Calculated properties

Compound	Space group	Theory	Remark	Piezoelectric strain constant d22 [pC/N]
MoN2	P-6m2	r2SCAN meta-GGA	signs depend on the cell's orientation	-2.5